Computed values

| Formula | Symmetry | Method | Cohesive energy E_coh from diffusion quantum Monte Carlo [eV atom⁻¹] | measured |
|---|---|---|---|---|
| (CO2)3(Cl2) | R-3c, #167 | diffusion Monte Carlo on cohesion (with LDA's fixed nodes) | 4.87 | - |
| Ca3O2Br2 | C2/m | diffusion Monte Carlo on cohesion (with LDA's fixed nodes) | 4.76 | - |
| dolomite CaMg(CO3)2 | - | diffusion Monte Carlo on cohesion (with LDA's fixed nodes) | 5.88 | - |
| Cs4(OCN)Cl3 | I4mm, #107 | diffusion Monte Carlo on cohesion (with LDA's fixed nodes) | 4.00 | - |
| B3N3I2 | Pc, #7 | diffusion Monte Carlo on cohesion (with LDA's fixed nodes) | 5.49 | - |
| Rb6Ba2CaI12 | R-3, #148 | diffusion Monte Carlo on cohesion (with LDA's fixed nodes) | 3.14 | - |
| Y2S3 | R-3c, #167 | diffusion Monte Carlo on cohesion (with LDA's fixed nodes) | 5.87 | Y2S3 (P21/m): cohesive energy = 5.91 eV per atom (heats of formation) |
| AlSiTe3 | P-31m, #162 | diffusion Monte Carlo on cohesion (with LDA's fixed nodes) | 3.44 | - |
| Cs9(CN)2I7 | C2/m, #12 | diffusion Monte Carlo on cohesion (with LDA's fixed nodes) | 3.51 | - |
| SO2F2 | Fmm2, #42 | diffusion Monte Carlo on cohesion (with LDA's fixed nodes) | 3.65 | - |
| rock-salt SrO | - | diffusion Monte Carlo on cohesion (with LDA's fixed nodes) | 5.16 | cohesive energy = 5.2008 eV per atom (cubic, 0 K) |
| Cs20P6SI14 | P-3 | diffusion Monte Carlo on cohesion (with LDA's fixed nodes) | 2.82 | - |
| B1 MgSe | - | diffusion Monte Carlo on cohesion (with LDA's fixed nodes) | 3.54 | MgSe (phase not stated): cohesive energy = 662 kJ/mol, or 3.43 eV per atom (heats of formation) |
| NaSbBrF3 | R32 | diffusion Monte Carlo on cohesion (with LDA's fixed nodes) | 3.48 | - |
| Ca2SBr2 | R-3m, #166 | diffusion Monte Carlo on cohesion (with LDA's fixed nodes) | 4.31 | - |
| SiBAsO6 | P1, #1 | diffusion Monte Carlo on cohesion (with LDA's fixed nodes) | 5.65 | - |